Within LDA, Hf3SnSe7Te (space group P3m1, no. 156) (remark: doubtful: it includes the strain energy of another functional's geometry) is found to have an energy of formation of -1.02 eV per atom.
Within GLLB-SC, Sc6TeO12 (space group R-3, no. 148) is found to have a theoretical band gap of 6.26 eV.
Fe3Mn2 (space group I4/mmm, no. 139) was studied in MEAM (force field), where its elastic constant C44 equals 99.56 GPa, its Poisson's ratio (Hill average) equals 0.306, its longitudinal speed of sound in a polycrystal equals 5.681 km/s, its transverse speed of sound in a polycrystal equals 3.005 km/s and its elastic Debye temperature equals 437.6 K.
Within LDA, MgBeSi2As4 (space group I-4, no. 82) is found to have a hole mass (harmonic mean over directions) of 0.251 m_e.
Within HISS+SOC, UCd2O5 (space group C2/c) (+1% biaxial strain in the (001) plane) is found to have a theoretical band gap of 4.50 eV.
RaAs2O6 (space group P-31m) (+2.4% uniaxial strain along [1-100], other dimensions held) was studied in r²SCAN, where its energy relative to the unstrained cell equals 5.647 meV/atom and its uniaxial stress, positive in tension equals 5.756 GPa.
Li2CuPS4 (space group I-42m, no. 121) was studied in WC, where its mean electron mass equals 0.49 electron masses.
Zr3AlN (space group Cmcm, no. 63) ((010) biaxial strain, ε = -0.8%) was studied in PBEsol, where its density of states within about 0.2 eV of the Fermi level equals 0.640 states/eV per atom, its energy relative to the unstrained cell equals 1.879 meV/atom and its mean in-plane stress, positive in tension equals -2.106 GPa.
Within r²SCAN, Zr6FeNi (space group I4/mmm, no. 139) is found to have a lattice constant a of 4.577 Å, a lattice constant c of 15.01 Å, a density of 6.991 g/cm³ and a mean distance to the nearest neighbour of 2.870 Å.
Within LDA, CsCaClBr2 (space group Cmcm, no. 63) is found to have a volume of 31.4 Å³ per atom.
Within r²SCAN, Ta3Nb3W4Mo4 (space group Amm2, no. 38) (Amm2 configuration, 33% heteroatomic pairs) is found to have an energy of formation of -0.06 eV per atom.
Within PBEsol, La6Al2NO (space group Fm-3m, no. 225) (-3% (110) biaxial strain, out-of-plane dimension fixed) is found to have a theoretical band gap of 0.00 eV.